[HSE06@PBE] phosphorus pentasulfide [Fdd2, no. 43]: theoretical smallest direct gap = 2.556 eV